Compound & Space group & Theory & Remark & net spin moment [μB per atom] \\
\hline
orthorhombic Li2CdSiO4 & Pmn2_1, #31 & PBE & - & 0.00 \\
orthorhombic NIO3 & Pnma, #62 & r2SCAN+rVV10 & - & 0.00 \\
tetragonal KYBe4N4 & P4/nbm, #125 & r2SCAN+rVV10 & - & 0.00 \\
Cs2RbScCl6 & P21/c & r2SCAN+rVV10 & - & 0.00 \\
K2TeO3 & P-3 & PBE & - & 0.00 \\
trigonal KGaF3 & P-3m1, #164 & r2SCAN+rVV10 & - & 0.00 \\
monoclinic CoPtI6 & C2, #5 & r2SCAN+U+rVV10 & - & 0.00 \\
chalcopyrite TlCuTe2 & - & r2SCAN & - & 0.00 \\
cubic ZnMoO4 (zinc molybdate) & F-43m, #216 & r2SCAN & - & 0.00 \\
monoclinic Na2NiTiO4 & P2/c, #13 & r2SCAN & - & 0.00 \\
orthorhombic Li2Ag2GeS4 & Ccce, #68 & r2SCAN & - & 0.00 \\
triclinic CrV(PO4)2F2 & P-1, #2 & r2SCAN+U & the magnetic order is undecided & 0.21 \\
CaCuO(PO4) & C2/c & r2SCAN & the magnetic order is undecided & 0.10 \\
rhombohedral Ag2YBiS4 & R-3m, #166 & r2SCAN+rVV10 & - & 0.00 \\
hexagonal LuAgF4 & P-6, #174 & r2SCAN & - & 0.00 \\
trigonal NaCaScF6 & P-3, #147 & r2SCAN & - & 0.00 \\
orthorhombic Mg2CdWN4 & Pmn2_1, #31 & r2SCAN & - & 0.00 \\
RhSn2 & I4/mcm & r2SCAN & - & 0.00 \\
rhombohedral B2CS & R3m, #160 & r2SCAN & - & 0.00 \\
orthorhombic MgBeF4 & Cmcm, #63 & PBE & - & 0.00 \\
tetragonal TmBe2Ge2 & I4/mmm, #139 & r2SCAN & 4f moments left out & 0.00 \\
MgZn2N2 & P-3m1 & HSE06 & - & 0.00 \\
hexagonal Hf3Ir2PdAl3 & P-62m, #189 & r2SCAN & - & 0.00 \\
tetragonal Ni2FeOF5 & P-42_1m, #113 & r2SCAN+U & - & 0.00 \\
orthorhombic CrVO4 (chromium vanadate) & Cmmm, #65 & r2SCAN+U & - & 0.50 \\
β-BaCu2S2 & - & PBE & - & 0.00 \\
orthorhombic Cs2Te (cesium telluride) & Pnma, #62 & r2SCAN+rVV10 & - & 0.00 \\
orthorhombic Zr2Mn3Co3Ir2 & Imm2, #44 & r2SCAN & - & 1.46 \\
hexagonal YPt2Pb & P6_3/mmc, #194 & r2SCAN & - & 0.00 \\
cubic PtGeS & P2_13, #198 & PBE & - & 0.00 \\
monoclinic CsTiF5 & C2/m, #12 & r2SCAN & - & 0.00 \\
hexagonal SrZnSn & P-6m2, #187 & r2SCAN & - & 0.00 \\